Task: estimate the transition-state theory on rev-vdW-DF2//r²SCAN+rVV10 result for Hf(NO3)4 adsorbed on a full inhibitor layer of acetic acid (bound by AcOH → C2H3O2* + ½ H2; 6.7 per nm²) on bare Cu(111) (1.48 nm² cell) (remark: not checked against measurements; the adsorbed precursor has a lower state, perhaps behind a barrier; with estimated vibrations).
Answer: log10 of the first-order rate constant for molecular desorption in s⁻¹ at 150 °C 12.1

Q: What does transition-state theory on rev-vdW-DF2//r²SCAN+rVV10 give for tetrakis(dimethylamido)hafnium adsorbed on a full inhibitor layer of acetic acid (bound by AcOH + OH* → C2H3O2* + H2O; 3.8 per nm²) on disordered RuO2 layer on Ru(0001), with 3.8 OH per nm² (a model of ruthenium's native oxide) (1.57 nm² cell) (remark: not checked against measurements; its electronic state is in doubt; one patch of a glass that a learned potential made; with estimated vibrations)?
A: The log10 of the first-order rate constant for molecular desorption in s⁻¹ at 150 °C is 11.6.

Task: estimate the transition-state theory on rev-vdW-DF2//r²SCAN+rVV10 result for trichloro(cyclopentadienyl)hafnium adsorbed on a full inhibitor layer of acetic acid (bound by AcOH + NH2* → C2H3O2* + NH3; 4.3 per nm²) on NH2/NH-terminated amorphous Si3N4 (4.3 NH2/nm², 4.3 NH/nm²) (surface cell area 1.16 nm²) (remark: not checked against measurements; one patch of a glass that a learned potential made; the slab has a lower form; with estimated vibrations).
Answer: log10 of the first-order rate constant for molecular desorption in s⁻¹ at 150 °C 12.5

Task: estimate the transition-state theory on rev-vdW-DF2//r²SCAN+rVV10 result for H2 adsorbed on a full inhibitor layer of 3-hexyne (bound by hexyne + H* → C6H11*; 2.7 per nm²) on amorphous TiO2 with 4.1 OH/nm² (surface cell area 1.46 nm²) (remark: r2SCAN+rVV10 missed its lab check on layers' densities and losses; one patch of a glass that a learned potential made).
Answer: log10 of the first-order rate constant for molecular desorption in s⁻¹ at 150 °C 12.9, log10 of the first-order rate constant for molecular desorption in s⁻¹ at 250 °C 12.9, log10 of the first-order rate constant for molecular desorption in s⁻¹ at 350 °C 12.9 and log10 of the first-order rate constant for molecular desorption in s⁻¹ at 450 °C 12.8

Q: What does transition-state theory on optB88-vdW//r²SCAN+rVV10 give for H2 adsorbed on a full inhibitor layer of hexamethyldisilazane (bound by SiMe3(NHSiMe3) + H* → SiC3H9* + SiC3H11N; 2.8 per nm²) on amorphous SiO2 with 4.1 OH/nm² (surface cell area 1.45 nm²) (remark: r2SCAN+rVV10 missed its lab check on layers' densities and losses; one patch of a glass that a learned potential made; the slab has a lower form)?
A: The log10 of the first-order rate constant for molecular desorption in s⁻¹ at 150 °C is 11.7, the log10 of the first-order rate constant for molecular desorption in s⁻¹ at 250 °C is 11.6, the log10 of the first-order rate constant for molecular desorption in s⁻¹ at 350 °C is 11.6 and the log10 of the first-order rate constant for molecular desorption in s⁻¹ at 450 °C is 11.5.

Task: estimate the transition-state theory on optB88-vdW//r²SCAN+rVV10 result for tetrakis(dimethylamido)hafnium adsorbed on a full inhibitor layer of trimethoxy(propyl)silane (bound by Si(nPr)(OMe)3 → SiC5H13O2* + CH3O*; 1.7 per nm²) on bare TiN(100) (1.78 nm² cell) (remark: not checked against measurements; its electronic state is in doubt; with estimated vibrations).
Answer: log10 of the first-order rate constant for molecular desorption in s⁻¹ at 150 °C 10.0, log10 of the first-order rate constant for molecular desorption in s⁻¹ at 250 °C 11.8 and log10 of the first-order rate constant for molecular desorption in s⁻¹ at 350 °C 12.9

Task: estimate the transition-state theory on optB88-vdW//r²SCAN+rVV10 result for Mo(CO)6 adsorbed on a full inhibitor layer of ethanol (bound by EtOH → C2H5O* + ½ H2; 6.7 per nm²) on clean W(110) (surface cell area 1.48 nm²) (remark: not checked against measurements; it binds more strongly between the inhibitors; with estimated vibrations).
Answer: log10 of the first-order rate constant for molecular desorption in s⁻¹ at 150 °C 11.3, log10 of the first-order rate constant for molecular desorption in s⁻¹ at 250 °C 12.3 and log10 of the first-order rate constant for molecular desorption in s⁻¹ at 350 °C 13.0

Q: What does transition-state theory on optB88-vdW//r²SCAN+rVV10 give for HfCl4 adsorbed on a full inhibitor layer of 2,2,6,6-tetramethyl-3,5-heptanedione (enol) (bound by Hthd + OH* → C11H19O2* + H2O; 1.7 per nm²) on amorphous HfO2 with 6.7 OH/nm² (surface cell area 1.19 nm²) (remark: not checked against measurements; one patch of a glass that a learned potential made; with estimated vibrations)?
A: The log10 of the first-order rate constant for molecular desorption in s⁻¹ at 150 °C is 10.8, the log10 of the first-order rate constant for molecular desorption in s⁻¹ at 250 °C is 11.9 and the log10 of the first-order rate constant for molecular desorption in s⁻¹ at 350 °C is 12.6.

Q: What does transition-state theory on rev-vdW-DF2//r²SCAN+rVV10 give for dicarbonyl(methylcyclopentadienyl)(nitrosyl)molybdenum adsorbed on a full inhibitor layer of aniline (bound by aniline + OH* → C6H6N* + H2O; 4.5 per nm²), less one molecule per cell, on amorphous Al2O3 with 7.2 OH/nm² (surface cell area 1.11 nm²) (remark: not checked against measurements; one patch of a glass that a learned potential made; the slab has a lower form; with estimated vibrations)?
A: The log10 of the first-order rate constant for molecular desorption in s⁻¹ at 150 °C is 12.8.

Task: estimate the transition-state theory on optB88-vdW//r²SCAN+rVV10 result for tricarbonyl(trimethylenemethane)ruthenium adsorbed on a full inhibitor layer of bis(dimethylamino)dimethylsilane (bound by SiMe2(NMe2)2 + H* → SiC4H12N* + C2H7N; 3.1 per nm²) on amorphous Ta2O5 with 4.7 OH per nm² (1.27 nm² cell) (remark: not checked against measurements; one patch of a glass that a learned potential made; the slab has a lower form; with estimated vibrations).
Answer: log10 of the first-order rate constant for molecular desorption in s⁻¹ at 150 °C 12.0

Task: estimate the transition-state theory on optB88-vdW//r²SCAN+rVV10 result for tricarbonyl(trimethylenemethane)ruthenium adsorbed on a full inhibitor layer of acetylacetone (enol) (bound by Hacac + OH* → C5H7O2* + H2O; 2.8 per nm²) on Cu2O(100) model of the Cu native oxide, with 5.6 bridging OH sites per nm² (surface cell area 1.43 nm²) (remark: not checked against measurements; with estimated vibrations).
Answer: log10 of the first-order rate constant for molecular desorption in s⁻¹ at 150 °C 12.2

Q: What does transition-state theory on ωB97M-V//r²SCAN+rVV10 give for H2 adsorbed on native oxide of molybdenum, modeled as amorphous MoO3 with 4.1 OH per nm² (surface cell area 1.46 nm²) (remark: not checked against measurements; one patch of a glass that a learned potential made)?
A: The log10 of the first-order rate constant for molecular desorption in s⁻¹ at 350 °C is 13.1 and the log10 of the first-order rate constant for molecular desorption in s⁻¹ at 450 °C is 13.1.

Task: estimate the transition-state theory on optB88-vdW//r²SCAN+rVV10 result for tetrakis(dimethylamido)hafnium adsorbed on a full inhibitor layer of ethanol (bound by EtOH + OH* → C2H5O* + H2O; 4.5 per nm²) on hydroxylated m-ZrO2(-111) with 4.5 bridging OH/nm² (surface cell area 1.33 nm²) (remark: not checked against measurements; with estimated vibrations).
Answer: log10 of the first-order rate constant for molecular desorption in s⁻¹ at 150 °C 10.4 and log10 of the first-order rate constant for molecular desorption in s⁻¹ at 250 °C 12.1

Q: What does transition-state theory on r²SCAN+rVV10 give for dichlorobis(cyclopentadienyl)hafnium adsorbed on a full inhibitor layer of butanethiol (bound by BuSH → C4H9S* + ½ H2; 5.7 per nm²) on clean Ru(0001) (surface cell area 1.57 nm²) (remark: not checked against measurements; with estimated vibrations)?
A: The log10 of the first-order rate constant for molecular desorption in s⁻¹ at 150 °C is 12.2.

Task: estimate the transition-state theory on optB88-vdW//r²SCAN+rVV10 result for aniline adsorbed on hydrogen-passivated Si0.5Ge0.5(100)-(2×1) surface with a single H on every dimer atom (surface cell area 1.22 nm²) (remark: not checked against measurements; one random arrangement of the alloy).
Answer: log10 of the first-order rate constant for molecular desorption in s⁻¹ at 150 °C 11.3, log10 of the first-order rate constant for molecular desorption in s⁻¹ at 250 °C 12.3 and log10 of the first-order rate constant for molecular desorption in s⁻¹ at 350 °C 12.9

Task: estimate the transition-state theory on optB88-vdW//r²SCAN+rVV10 result for Mo(CO)6 adsorbed on a full inhibitor layer of pyridine (bound by pyridine → C5H4N* + ½ H2; 4.6 per nm²) on clean Mo(110) (surface cell area 1.54 nm²) (remark: not checked against measurements; with estimated vibrations).
Answer: log10 of the first-order rate constant for molecular desorption in s⁻¹ at 150 °C 11.0, log10 of the first-order rate constant for molecular desorption in s⁻¹ at 250 °C 12.0 and log10 of the first-order rate constant for molecular desorption in s⁻¹ at 350 °C 12.7

Task: estimate the transition-state theory on r²SCAN+rVV10 result for H2 adsorbed on a full inhibitor layer of (dimethylamino)trimethylsilane (bound by SiMe3(NMe2) + H* → SiC3H9* + C2H7N; 2.7 per nm²) on amorphous WO3 with 4.1 OH/nm² (model of the native oxide on W) (surface cell area 1.46 nm²) (remark: this method missed its lab check on layers' densities and losses; one patch of a glass that a learned potential made).
Answer: log10 of the first-order rate constant for molecular desorption in s⁻¹ at 350 °C 13.0 and log10 of the first-order rate constant for molecular desorption in s⁻¹ at 450 °C 13.0

Task: estimate the transition-state theory on HSE06-D3(BJ)//r²SCAN+rVV10 result for H2 adsorbed on AlN(0001), with NH2 on three in four of the top Al atoms and NH3 on the rest, carrying the product of Mo(CO)6 → Mo(CO)5* + CO (surface cell area 1.00 nm²) (remark: not checked against measurements; the polar slab has an unscreened field).
Answer: log10 of the first-order rate constant for molecular desorption in s⁻¹ at 150 °C 11.9, log10 of the first-order rate constant for molecular desorption in s⁻¹ at 250 °C 11.9, log10 of the first-order rate constant for molecular desorption in s⁻¹ at 350 °C 11.9 and log10 of the first-order rate constant for molecular desorption in s⁻¹ at 450 °C 11.8

Task: estimate the transition-state theory on optB88-vdW//r²SCAN+rVV10 result for H2 adsorbed on (0001) surface of cobalt with all fcc hollow sites occupied by hydrogen atoms (surface cell area 0.84 nm²) (remark: not checked against measurements).
Answer: log10 of the first-order rate constant for molecular desorption in s⁻¹ at 150 °C 11.6, log10 of the first-order rate constant for molecular desorption in s⁻¹ at 250 °C 11.5, log10 of the first-order rate constant for molecular desorption in s⁻¹ at 350 °C 11.5 and log10 of the first-order rate constant for molecular desorption in s⁻¹ at 450 °C 11.4

Task: estimate the transition-state theory on rev-vdW-DF2//r²SCAN+rVV10 result for tricarbonyl(trimethylenemethane)ruthenium adsorbed on a full inhibitor layer of aniline (bound by aniline → C6H6N* + H*; 4.5 per nm²), less one molecule per cell, on bare C54-TiSi2(001) (1.57 nm² cell) (remark: not checked against measurements; the slab has a lower form; with estimated vibrations).
Answer: log10 of the first-order rate constant for molecular desorption in s⁻¹ at 150 °C 12.1

Q: What does transition-state theory on HSE06-D3(BJ)//r²SCAN+rVV10 give for trichloro(cyclopentadienyl)hafnium adsorbed on Si(100)-2×1:H, with a single H on every dimer atom (surface cell area 1.18 nm²) (remark: not checked against measurements)?
A: The log10 of the first-order rate constant for molecular desorption in s⁻¹ at 150 °C is 10.8, the log10 of the first-order rate constant for molecular desorption in s⁻¹ at 250 °C is 12.1 and the log10 of the first-order rate constant for molecular desorption in s⁻¹ at 350 °C is 13.0.